Simulation summary

Compound, Symmetry, Case, Functional, Remark, Result
m-zirconia, -, "Hf atom occupying a Zr lattice site paired with a Mg atom occupying a Zr lattice site, q = -2", r²SCAN, such values missed their lab check, "initial-state O 1s binding-energy shift from the perfect crystal (one atom 3.0 Å from the defect's centre) -0.30 eV; initial-state O 1s binding-energy shift from the perfect crystal (one atom 3.2 Å from the defect's centre) -0.79 eV; initial-state O 1s binding-energy shift from the perfect crystal (one atom 3.3 Å from the defect's centre, the lower in value of 2 sorts there) -0.82 eV; initial-state O 1s binding-energy shift from the perfect crystal (one atom 3.3 Å from the defect's centre, the higher in value of 2 sorts there) -0.34 eV; initial-state O 1s binding-energy shift from the perfect crystal (one atom 3.5 Å from the defect's centre) -0.84 eV; initial-state O 1s binding-energy shift from the perfect crystal (one atom 3.6 Å from the defect's centre) -0.36 eV"
HfZrO₄ (HZO), Pc, "Sr atom occupying a Hf lattice site paired with interstitial H, polar orthorhombic, layer-by-layer Hf/Zr ordering on (001), defect charge -3", r²SCAN, such values missed their lab check, "initial-state O 1s binding-energy shift from the perfect crystal (one atom 2.0 Å from the defect's centre) -0.62 eV; initial-state O 1s binding-energy shift from the perfect crystal (one atom 2.2 Å from the defect's centre) -0.78 eV; initial-state O 1s binding-energy shift from the perfect crystal (one atom 2.5 Å from the defect's centre, the lower in value of 2 sorts there) -0.78 eV; initial-state O 1s binding-energy shift from the perfect crystal (one atom 2.5 Å from the defect's centre, the higher in value of 2 sorts there) -0.18 eV; initial-state O 1s binding-energy shift from the perfect crystal (one atom 2.9 Å from the defect's centre) -0.79 eV; initial-state O 1s binding-energy shift from the perfect crystal (one atom 3.1 Å from the defect's centre) -0.27 eV"
m-hafnium oxide, -, "Ba atom occupying a Hf lattice site paired with a S atom occupying an O lattice site, charge state +2, at the O site coordinated by 3 Hf at 2.04–2.14 Å", r²SCAN, such values missed their lab check, "initial-state O 1s binding-energy shift from the perfect crystal (one atom 3.4 Å from the defect's centre) -0.03 eV; initial-state O 1s binding-energy shift from the perfect crystal (one atom 3.8 Å from the defect's centre) 0.70 eV; initial-state O 1s binding-energy shift from the perfect crystal (one atom 4.1 Å from the defect's centre, the lower in value of 2 sorts there) 0.47 eV; initial-state O 1s binding-energy shift from the perfect crystal (one atom 4.1 Å from the defect's centre, the higher in value of 2 sorts there) 0.60 eV; initial-state O 1s binding-energy shift from the perfect crystal (one atom 4.6 Å from the defect's centre) 0.81 eV; initial-state O 1s binding-energy shift from the perfect crystal (one atom 5.6 Å from the defect's centre) 0.97 eV"